BEEF-vdW on rescaled rev-vdW-DF2 geometries predicts that hydrogen interstitial in the subsurface region of Ir(111) (the most weakly bound atom of an adsorbed layer of 10.3 H atoms/nm² (6 per cell), with the others left on the surface, most stable site 2.15 to 4.3 Å deep) (remark: the same calculation in rev-vdW-DF2 missed its lab check on pure metals) has an energy relative to H on the surface of 1.36 eV.
rev-vdW-DF2 gives subsurface H_i beneath Ni/Si-terminated NiSi(111) (axes b < a < c, the most weakly bound atom of an adsorbed layer of 10.4 H atoms/nm² (8 per cell), with the others left on the surface, most stable site 2.15 to 4.3 Å deep) (remark: this method missed its lab check on pure metals; reference state: metastable, as a structure with two adatoms bonded lies lower) an energy relative to H on the surface of 0.91 eV.
BEEF-vdW on rescaled rev-vdW-DF2 geometries predicts that subsurface H interstitial at the Si-terminated (112) surface of tetragonal MoSi2 (the most weakly bound atom of an adsorbed layer of 9.7 H atoms/nm² (8 per cell), with the others left on the surface, most stable site 2.15 to 4.3 Å deep) (remark: the same calculation in rev-vdW-DF2 missed its lab check on pure metals) has an energy relative to H on the surface of 1.23 eV.
r2SCAN+rVV10 on rescaled rev-vdW-DF2 geometries predicts that interstitially dissolved hydrogen just under the stepped (321) face of molybdenum (the most weakly bound atom of an adsorbed layer of 10.8 H atoms/nm² (6 per cell), with the others left on the surface, most stable site 2.15 to 4.3 Å deep) (remark: the same calculation in rev-vdW-DF2 missed its lab check on pure metals) has an energy relative to H on the surface of 1.30 eV.